Calculated properties

Q: What does r²SCAN give for BiSn3Au4 (Cmmm)?
A: The plasma frequency is 8.50 eV, the rms Fermi velocity is 12.1 ×10⁵ m/s, the resistivity times mean free path is 8.69 ×10⁻¹⁶ Ω m², the lowest plasma frequency is 8.38 eV, the highest plasma frequency is 8.60 eV and the resistivity times mean free path along best axis is 8.34 ×10⁻¹⁶ Ω m².

Q: What does r²SCAN give for Pd6Ba2SbTe (C2/m)?
A: The plasma frequency is 2.64 eV, the rms Fermi velocity is 4.40 ×10⁵ m/s, the resistivity times mean free path is 32.6 ×10⁻¹⁶ Ω m², the lowest plasma frequency is 2.41 eV, the highest plasma frequency is 2.86 eV and the resistivity times mean free path along best axis is 28.2 ×10⁻¹⁶ Ω m².